DFT results

We ran r2SCAN meta-GGA on carbon on the silicon site at the undissociated screw dislocation in silicon (Si) (Fd3̄m) (Burgers vector 1/2⟨110⟩, line along ⟨110⟩, core structure: glide set, reconstructed with a double period, one defect per 15.4 Å of line) (remark: this method missed its lab check) and found that its Eb to the dislocation (q = 0, Eb > 0 attractive) is 0.28 eV.